{"formula": "(H3O)BF4", "sg": "P-1", "xc": "r²SCAN+rVV10", "zz component of the B electric-field-gradient tensor in its principal axis system [×10²¹ V/m²]": -0.35, "asymmetry parameter of the electric field gradient at B": 0.38, "size of the B NMR quadrupolar coupling CQ [MHz]": 0.348, "highest nuclear quadrupole resonance frequency of boron [MHz]": 0.178, "zz component of the O electric-field-gradient tensor in its principal axis system [×10²¹ V/m²]": -14.7, "asymmetry parameter of the electric field gradient at O": 0.04}